DFT results

harmonic transition-state theory on rev-vdW-DF2 run on MoCl5* → MoCl4* + Cl* on Mo(110) precovered with 3.6 C2H5/nm², lateral cell area: 1.12 nm² (remark: this method missed its lab check on clean surfaces' barriers; the layer rearranges into a higher form than its reference, and a lower one may exist; it may split as it lands; only an estimate, as no saddle converged; may be too fast, as any rise to the separated fragments isn't counted; further bonds break past the saddle) finished: log10 of the forward rate constant in s⁻¹ (200 °C) = 10.1, log10 of the forward rate constant in s⁻¹ (300 °C) = 10.5, log10 of the forward rate constant in s⁻¹ (400 °C) = 10.8
harmonic transition-state theory on rev-vdW-DF2 run on WOCl(ads) → WCl(ads) + O(ads) on the W(110) surface (remark: this method missed its lab check on barriers) finished: log10 of the forward rate constant in s⁻¹ (200 °C) = 2.8, log10 of the forward rate constant in s⁻¹ (300 °C) = 4.7, log10 of the forward rate constant in s⁻¹ (400 °C) = 6.0, log10 of the backward rate constant in s⁻¹ (300 °C, per site at unit coverages) = 4.6
harmonic transition-state theory on r2SCAN+rVV10//rev-vdW-DF2 run on SiClI3* -> SiI3* + Cl* on δ-Ni2Si(100) with Ni termination, in the b < a < c setting (remark: the same calculation in rev-vdW-DF2 missed its lab check on barriers; DFT didn't follow the whole path) finished: log10 of the forward rate constant in s⁻¹ (200 °C) = 11.0, log10 of the forward rate constant in s⁻¹ (300 °C) = 11.2, log10 of the forward rate constant in s⁻¹ (400 °C) = 11.3, log10 of the backward rate constant in s⁻¹ (300 °C, per site at unit coverages) = -2.9, log10 of the reaction probability per collision from the gas (300 °C) = 0.0
harmonic transition-state theory on r2SCAN+rVV10//rev-vdW-DF2 run on Al(C2H5)I2* decomposition to AlI2* + C2H5* on an Al-terminated γ-TiAl(110) slab (remark: the same calculation in rev-vdW-DF2 missed its lab check on barriers; the saddle has no imaginary mode on a rigid slab; the slab's lower magnetic state isn't used) finished: log10 of the forward rate constant in s⁻¹ (200 °C) = 9.7, log10 of the forward rate constant in s⁻¹ (300 °C) = 10.1, log10 of the forward rate constant in s⁻¹ (400 °C) = 10.4, log10 of the backward rate constant in s⁻¹ (300 °C, per site at unit coverages) = 11.4, log10 of the reaction probability per collision from the gas (300 °C) = 0.0
harmonic transition-state theory on r2SCAN+rVV10//rev-vdW-DF2 run on SiN(CH3)2* + H* → HN(CH3)2* + Si* on the silicon-terminated (110) surface of Mo5Si3 (remark: the same calculation in rev-vdW-DF2 missed its lab check on barriers; the saddle is only one stage's, and another may be higher; DFT didn't follow the whole path) finished: log10 of the forward rate constant in s⁻¹ (200 °C, per site at unit coverages) = -8.5, log10 of the forward rate constant in s⁻¹ (300 °C, per site at unit coverages) = -4.8, log10 of the forward rate constant in s⁻¹ (400 °C, per site at unit coverages) = -2.2, log10 of the backward rate constant in s⁻¹ (300 °C, per site at unit coverages) = 4.7
harmonic transition-state theory on optB88-vdW//rev-vdW-DF2 run on step HCl* + O* → OH* + Cl* on the (111) facet of Cu (remark: the same calculation in rev-vdW-DF2 missed its lab check on barriers) finished: log10 of the forward rate constant in s⁻¹ (200 °C, per site at unit coverages) = 12.3, log10 of the forward rate constant in s⁻¹ (300 °C, per site at unit coverages) = 12.3, log10 of the forward rate constant in s⁻¹ (400 °C, per site at unit coverages) = 12.3, log10 of the backward rate constant in s⁻¹ (300 °C, per site at unit coverages) = 0.2
harmonic transition-state theory on optB88-vdW//rev-vdW-DF2 run on reaction Al(N(CH3)2)(iPr-amd)* → Al(N(CH3)2)* + iPr-amd* on Al/Co-terminated CoAl(110), iPr-amd: N,N'-diisopropylacetamidinate (remark: the same calculation in rev-vdW-DF2 missed its lab check on barriers; the program warned about an electronic state) finished: log10 of the forward rate constant in s⁻¹ (200 °C) = 0.8, log10 of the forward rate constant in s⁻¹ (300 °C) = 2.9, log10 of the forward rate constant in s⁻¹ (400 °C) = 4.3, log10 of the backward rate constant in s⁻¹ (300 °C, per site at unit coverages) = 8.1
harmonic transition-state theory on optB88-vdW//rev-vdW-DF2 run on Al(CH3)2F* → Al(CH3)F* + CH3* on Rh(111) (remark: the same calculation in rev-vdW-DF2 missed its lab check on barriers) finished: log10 of the forward rate constant in s⁻¹ (200 °C) = 12.0, log10 of the forward rate constant in s⁻¹ (300 °C) = 12.1, log10 of the forward rate constant in s⁻¹ (400 °C) = 12.1, log10 of the backward rate constant in s⁻¹ (300 °C, per site at unit coverages) = 11.0, log10 of the reaction probability per collision from the gas (300 °C) = 0.0
harmonic transition-state theory on r2SCAN+rVV10//rev-vdW-DF2 run on surface step TiF(ads) → Ti(ads) + F(ads) on C54-phase TiSi2(111) with Si termination (remark: the same calculation in rev-vdW-DF2 missed its lab check on barriers) finished: log10 of the forward rate constant in s⁻¹ (200 °C) = 1.8, log10 of the forward rate constant in s⁻¹ (300 °C) = 3.6, log10 of the forward rate constant in s⁻¹ (400 °C) = 4.9, log10 of the backward rate constant in s⁻¹ (300 °C, per site at unit coverages) = 12.3
harmonic transition-state theory on r2SCAN+rVV10//rev-vdW-DF2 run on bond-breaking step that turns adsorbed Al(CH2CHCH2)I into adsorbed Al(CH2CHCH2) plus iodine adatom on Al/Ni-terminated NiAl(110) (remark: the same calculation in rev-vdW-DF2 missed its lab check on barriers; only an estimate, as no saddle converged) finished: log10 of the forward rate constant in s⁻¹ (200 °C) = 11.7, log10 of the forward rate constant in s⁻¹ (300 °C) = 11.9, log10 of the forward rate constant in s⁻¹ (400 °C) = 12.0, log10 of the backward rate constant in s⁻¹ (300 °C, per site at unit coverages) = 10.2
harmonic transition-state theory on RPBE//rev-vdW-DF2 run on bond scission of adsorbed SiH3SiHSiH3 that gives SiH3SiH* and SiH3* on Si-terminated MoSi2(112) with the tetragonal crystal structure (remark: the saddle is mainly another motion than the bond's breaking) finished: log10 of the forward rate constant in s⁻¹ (200 °C) = 4.9, log10 of the forward rate constant in s⁻¹ (300 °C) = 6.2, log10 of the forward rate constant in s⁻¹ (400 °C) = 7.1, log10 of the backward rate constant in s⁻¹ (300 °C, per site at unit coverages) = 2.7
harmonic transition-state theory on r2SCAN+rVV10//rev-vdW-DF2 run on the reaction NO* → N* + O* on Si-terminated MnP-type RhSi(011) (axes b < a < c) (remark: the same calculation in rev-vdW-DF2 missed its lab check on barriers) finished: log10 of the forward rate constant in s⁻¹ (200 °C) = 9.3, log10 of the forward rate constant in s⁻¹ (300 °C) = 10.0, log10 of the forward rate constant in s⁻¹ (400 °C) = 10.5, log10 of the backward rate constant in s⁻¹ (300 °C, per site at unit coverages) = -0.9
harmonic transition-state theory on RPBE//rev-vdW-DF2 run on surface step SiO(ads) → O(ads) + Si(ads) on TaSi2(10-12) with Si termination finished: log10 of the forward rate constant in s⁻¹ (200 °C) = 8.4, log10 of the forward rate constant in s⁻¹ (300 °C) = 9.2, log10 of the forward rate constant in s⁻¹ (400 °C) = 9.7, log10 of the reaction probability per collision from the gas (300 °C) = 0.0
harmonic transition-state theory on RPBE//rev-vdW-DF2 run on side-chain bond scission in cyclo[C(C(CH2)2)CCHC(CH3)CHCH]* to form cyclo[C(C(CH)(CH2))CCHC(CH3)CHCH]* and H* on Ru(10-15) finished: log10 of the forward rate constant in s⁻¹ (200 °C) = 9.4, log10 of the forward rate constant in s⁻¹ (300 °C) = 10.1, log10 of the forward rate constant in s⁻¹ (400 °C) = 10.6, log10 of the backward rate constant in s⁻¹ (300 °C, per site at unit coverages) = 5.6
harmonic transition-state theory on rev-vdW-DF2 run on the reaction Ru(acac)* → Ru* + acac* on Al-terminated RuAl(100), acac: acetylacetonate (remark: this method missed its lab check on barriers; no saddle, and the path may rise further) finished: log10 of the forward rate constant in s⁻¹ (200 °C) = 8.6, log10 of the forward rate constant in s⁻¹ (300 °C) = 9.3, log10 of the forward rate constant in s⁻¹ (400 °C) = 9.8
harmonic transition-state theory on r2SCAN+rVV10//rev-vdW-DF2 run on *SiClN(C(CH3)(NCH3))(CH3) → *SiN(C(CH3)(NCH3))(CH3) + *Cl on RuSi(110) (CsCl type, Ru/Si-term.) (remark: the same calculation in rev-vdW-DF2 missed its lab check on barriers; the surface itself rearranges) finished: log10 of the forward rate constant in s⁻¹ (200 °C) = 1.4, log10 of the forward rate constant in s⁻¹ (300 °C) = 3.4, log10 of the forward rate constant in s⁻¹ (400 °C) = 4.8